Calculated properties

Compound; Symmetry; Case; experiment; Functional; Remark; Result
h-BN; P63/mmc; +0.8% uniaxial strain along [11-20]; "unstrained BN (hexagonal (layered), P63/mmc): a = 2.504, c = 6.661 Å; unstrained BN (hexagonal, P63/mmc): density 2.27 g/cm³ (theoretical density)"; rev-vdW-DF2; -; "unit-cell edge length c 6.551 Å; density 2.292 g cm⁻³; average distance from each atom to its closest neighbor 1.449 Å; shortest center-to-vertex distance in the B coordination polyhedron 1.449 Å; longest center-to-vertex distance in the B coordination polyhedron 1.456 Å; mean strain normal to the load axis -0.068 %"
MoPt₂; Immm; under +3% shear between [001] and [010]; -; GGA-PBE; -; calculated band gap Eg 0.0 eV
sodium germanate; Cmc2₁; +1.5% equibiaxial strain in (001); -; GGA-PBEsol; -; electron band mass 0.42 m₀
In₆Ga₂Te₃Se₅; Pm; -; -; HSE06@PBE; -; calculated band gap Eg 0.8 eV
Zn₄SeS₃; P4̄3m; -; -; r²SCAN; -; "lowest Γ-point phonon frequency excluding acoustic modes (imaginary reported as negative) 84.45 1/cm; average electronic part of the relative permittivity 5.667; extraordinary minus ordinary refractive index 0.000"
alpha-quartz SiO2; P3221; +2% uniaxial strain along [0001]; -; GGA-PBE; -; mean strain normal to the load axis -0.230 %
MnVS2Se2; P-6m2; -; -; PBE+D3(BJ); not the ground state; volume per atom 17 Å^3/atom
GeBi₂Sb₂S₇; P3m1; -; -; HSE06@PBE; -; calculated minimum vertical band gap 0.956 eV
Cu₂ClBr; Amm2; -; -; revPBE; doubtful: so small a gap may close between the k-points; calculated band gap Eg 0.1 eV
BiAl₃O₆; Pm; -; -; SevenNet-l3i5 (machine-learned potential); -; ΔEf -2.4 eV/atom
LiCuGa2S4; Aem2; -; -; MS2; doubtful: it includes the strain energy of another functional's geometry; ΔE vs. I4̄ order 45.80 meV/atom
W₃Al; Pm3̄n; -; -; r²SCAN; -; ΔEf -0.1 eV/atom
In₅SbSe₉; -; freestanding sheet, using the Bi₅SbSe₉ cell parameters; -; GGA-PBEsol; -; ionization potential (IP) 5.7 eV
titanium arsenide; Fm3̄m; -; -; WC; -; "DOS near EF (about ±0.2 eV) 0.803 states/eV per atom; ⟨vF⟩ 4.255 10⁵ m/s"
Sc2YInO6; R3; -; -; GGA-PBEsol; -; calculated band gap Eg 3.6 eV
TaTiRu2Rh2Co2; Pmmm; -; -; GGA-PBEsol; -; volume per atom 13 Å^3/atom
Hf₃ZrO₈; C2/c; -; -; B3LYP; doubtful: it includes the strain energy of another functional's geometry; ΔE vs. Amm2 order -0.293 meV/atom
Ba3Ti2O7; Fmm2; +1% biaxial strain in the (001) plane; -; r2SCAN+rVV10; doubtful; reciprocal of the direction-averaged inverse hole effective mass 1.465 m₀
AlB₅P₆; Cm; -; -; GGA-PBE; -; average Al-site bond length (4 nearest neighbors) 2.259 Å
aluminum phosphide; R3̄m; -; AlP (zincblende, F-43m): static permittivity 9.8; GGA-PBE; doubtful; static εr 13
CoAgCu2; P2/m; -; -; GGA-PBE; -; ΔEf 0.3 eV/atom
Ti₂V₂Si₃Ge; Pm; -; -; GGA-PBEsol; doubtful: it includes the strain energy of another functional's geometry; ΔEf -0.6 eV/atom
V₃GeSe₈; -; freestanding sheet; -; LDA; -; net magnetization 0.0 μB/atom
RuCoNiSi₆; P3m1; under 5 GPa; -; r2SCAN+rVV10; -; DOS near EF (about ±0.2 eV) 0.311 states/eV per atom